Computed values

Calculations on a substitutional Au atom in cubic C [Fd-3m, cubic] (charge +1, spin 1, about C3v symmetry, nucleus: C with 4 C at 1.54 to 1.57 Å, 2.95 Å from the atom with the most spin, mean of 3 alike) with HSE06 hybrid DFT yield a smallest-magnitude principal component of the carbon-13 HFC tensor of 5.68 MHz, an intermediate-magnitude principal value of the ¹³C hyperfine tensor of 7.26 MHz, a ¹³C hyperfine principal value Azz (largest in magnitude) of 7.49 MHz and a core contribution to A_iso(¹³C) of -1.01 MHz.

With HSE06 hybrid DFT, we obtain for the complex formed by a Mg-on-Si substitution and a Mg-on-Si substitution in 4H-CSi (4H polytype, charge 0, spin 2, on the hexagonal site of Si and the quasi-cubic site of Si, about C1 symmetry, nucleus: C with 3 Si at 1.84 to 1.85 Å and 1 Mg at 2.11 Å, 3.25 Å from the atom with the most spin) (remark: a state with opposed spins is lower; the ground state is unsure) a smallest-magnitude principal component of the carbon-13 HFC tensor of 3.48 MHz, an intermediate-magnitude principal value of the ¹³C hyperfine tensor of 3.61 MHz, a ¹³C hyperfine principal value Azz (largest in magnitude) of 22.4 MHz and a core contribution to A_iso(¹³C) of -7.92 MHz.